First-principles data

With PBE, we obtain for Al2O3 (C2/m) (on the lattice of Ga2O3) a lowest ω_opt(Γ) (< 0 if imaginary) of 135.9 1/cm.

With RPBE, we obtain for Al2SeTe (R3m, no. 160) a CBM effective mass of 0.36 m_e.

Calculations on C3Ge5 (P-43m, no. 215) with MACE-MPA-0 (machine-learned potential) yield a H_V (empirical estimate) of 9.070 GPa, a v_L (polycrystal) of 6.737 km/s, a polycrystalline shear wave velocity of 3.252 km/s and an elastic-constant Debye temperature T_D of 445.4 K.

Calculations on O6PbSr2Ti (I4/m, no. 87) with SevenNet-0 (machine-learned potential) yield an E_form of -2.4 eV/atom.

Calculations on GaInO3 (R3c, no. 161) (+3% biaxial strain in the (0001) plane) with PBEsol (remark: without LO-TO splitting) yield a highest-frequency Γ mode without LO–TO splitting of 592 1/cm.

With r²SCAN, we obtain for TaMoGeSi3 (Amm2) a V/N of 14 Å3/atom.

With r²SCAN, we obtain for CuAl7 (C2/m) (-3.6% biaxial strain in the (001) plane, other dimensions held) a DOS near E_F (about ±0.2 eV) of 0.333 states/eV per atom and an average in-plane normal stress (+ tensile, − compressive) of -10.24 GPa.

With revPBE, we obtain for a sheet of InCl a mean in-plane stiffness (2D Young's modulus) of 9.65 N/m.

Calculations on InGa5P6 (Cm) with PET-OMat-S (machine-learned potential) yield a V/N of 22 Å3/atom.

Calculations on GaN2Sc (R-3m, no. 166) with PBE yield a CBM effective mass of 0.51 m_e.

With r²SCAN+D3(BJ)-ATM, we obtain for VPtSSe3 (P3m1) (+4.5% shear strain between [1-100] and [0001]) a net magnetization of 0.2 μ_B/atom.

Calculations on Ge4Si5Sn3 (P3m1, no. 156) (-1% biaxial strain in the (0001) plane) with PBEsol yield a V/N of 24 Å3/atom.